DFT results

Formula, Symmetry, Method, Remark, Result
Y₆ZnGe₂S₁₄, "P3, No. 143", DFT-r2SCAN, signs depend on the cell's orientation, piezoelectric stress coefficient e11 -0.06 C m⁻²; piezoelectric stress coefficient e14 0.06 C m⁻²; piezoelectric stress coefficient e15 0.10 C m⁻²; piezoelectric stress coefficient e22 -0.05 C m⁻²; piezoelectric stress coefficient e31 0.25 C m⁻²; piezoelectric stress coefficient e33 -1.98 C m⁻²
HgCd2Te3, Cc, r2SCAN+rVV10 and r2SCAN, signs depend on the cell's orientation, piezoelectric stress coefficient e11 0.07 C m⁻²; piezoelectric stress coefficient e12 -0.07 C m⁻²; piezoelectric stress coefficient e13 0.00 C m⁻²; piezoelectric stress coefficient e15 0.05 C m⁻²; piezoelectric stress coefficient e24 0.06 C m⁻²; piezoelectric stress coefficient e26 -0.07 C m⁻²
NiRhNbO₆, "P4₂nm, No. 102", r2SCAN+U and HSE06, signs depend on the cell's orientation, piezoelectric stress coefficient e15 -0.22 C m⁻²; piezoelectric stress coefficient e31 1.78 C m⁻²; piezoelectric stress coefficient e33 -1.01 C m⁻²
CuCoP2O7, P1, r2SCAN+U and HSE06, signs depend on the cell's orientation, piezoelectric stress coefficient e21 0.08 C m⁻²; piezoelectric stress coefficient e22 0.20 C m⁻²; piezoelectric stress coefficient e23 -0.08 C m⁻²; piezoelectric stress coefficient e24 -0.12 C m⁻²; piezoelectric stress coefficient e25 0.19 C m⁻²; piezoelectric stress coefficient e26 -0.13 C m⁻²
NiMnCr2O6, R3, r2SCAN+U and HSE06, signs depend on the cell's orientation, piezoelectric stress coefficient e11 0.22 C m⁻²; piezoelectric stress coefficient e14 0.10 C m⁻²; piezoelectric stress coefficient e15 0.18 C m⁻²; piezoelectric stress coefficient e22 0.07 C m⁻²; piezoelectric stress coefficient e31 0.01 C m⁻²; piezoelectric stress coefficient e33 0.06 C m⁻²
Zr3Ni4Bi4, I-42m, DFT-r2SCAN, signs depend on the cell's orientation, piezoelectric stress coefficient e14 -0.16 C m⁻²; piezoelectric stress coefficient e36 -0.14 C m⁻²
AgAlTeS, "Cc, No. 9", r2SCAN+rVV10 and r2SCAN, signs depend on the cell's orientation, piezoelectric stress coefficient e11 -0.05 C m⁻²; piezoelectric stress coefficient e12 0.09 C m⁻²; piezoelectric stress coefficient e13 0.09 C m⁻²; piezoelectric stress coefficient e15 -0.24 C m⁻²; piezoelectric stress coefficient e24 0.25 C m⁻²; piezoelectric stress coefficient e26 0.04 C m⁻²
GaHfSbO₆, "P4₂nm, No. 102", DFT-r2SCAN, signs depend on the cell's orientation, piezoelectric stress coefficient e15 -0.31 C m⁻²; piezoelectric stress coefficient e31 -0.24 C m⁻²; piezoelectric stress coefficient e33 0.10 C m⁻²